DFT results

According to PBEsol on HSE06 geometries, Cu on Sn's site in rutile SnO2 (P42/mnm) (charge 0, spin 3/2, about C2v symmetry, nucleus: Cu with 6 O at 1.92 to 2.08 Å, part of the defect and with the most spin) (remark: transition-metal guests' couplings missed their lab check; the ground state is unsure; much of the isotropic part may be the PAW potential's error; the orbital term is left out, and may be large) has a ⁶³Cu isotropic hyperfine constant of -126 MHz.
According to PBEsol on HSE06 geometries, a copper–germanium defect pair (Cu_{i}–Ge_{Si}) in α-quartz silicon dioxide (charge 0, spin 1/2, about C1 symmetry, nucleus: Cu with 2 O at 1.93 to 1.98 Å and 1 Ge at 2.33 Å, part of the defect and with the most spin) (remark: transition-metal guests' couplings missed their lab check; this charge is never the stable one; much of the isotropic part may be the PAW potential's error; the orbital term is left out, and may be large) has a ⁶³Cu isotropic hyperfine constant of 355 MHz.